First-principles data

Compound; Space group; Functional; Remark; Magnetic moment per atom [μB/atom]
TiSnF8; P-1, No. 2; r²SCAN+rVV10; -; 0.00
LiLuSiO4; Pbcn, No. 60; HSE06; -; 0.00
RbCuF3; P4/mbm; r²SCAN+rVV10; -; 0.00
NbPt; Pnma, No. 62; r²SCAN; -; 0.00
KScS2; R-3m, No. 166; PBE; -; 0.00
LiTaN2; R-3m, No. 166; r²SCAN; -; 0.00
Hf3OsC2; P-3m1; r²SCAN; -; 0.04
TlCrVCl6; C2/m, No. 12; r²SCAN+U; -; 0.00
TlRaAlF6; P4/nmm, No. 129; r²SCAN; -; 0.00
Ba6O5(OH)2; P1, No. 1; r²SCAN; -; 0.00
Li3TaS4; P42/nmc, No. 137; r²SCAN; -; 0.00
GdMgCu2; Fm-3m, No. 225; r²SCAN; the magnetic order is undecided; 1.93
Rb2PtBrCl3; Amm2, No. 38; HSEsol; -; 0.00
Pb3Ta4O13; R3m; r²SCAN+rVV10; -; 0.00
BaGd2Th2O8; R-3m, No. 166; r²SCAN; -; 0.00
ThFe4Si4; I4/mmm, No. 139; r²SCAN; -; 0.00
low-cristobalite GaPO4; -; r²SCAN; -; 0.00
Co2Ni; C2/c, No. 15; r²SCAN; -; 1.47
AlGe2I7; P31m, No. 157; r²SCAN+D4; -; 0.00
Sr2VWO6; I4/m, No. 87; r²SCAN; -; 0.00
Ba3Ho2O6; R-3c, No. 167; HSE06; 4f moments left out; 0.00
CuCr2F8; P21/c, No. 14; r²SCAN+U; -; 0.00
BrF; Cmc21, No. 36; r²SCAN+rVV10; -; 0.00
EuPd3Si2; P6/mmm; PBE; -; 1.19